Simulation summary

crystal  symmetry  method  energy relative to the P312 ordering [meV per atom]
LaSnSbO6  P-31c  HSE06  -0.344
LaPtSbO6  P-31c  PBEsol  -0.177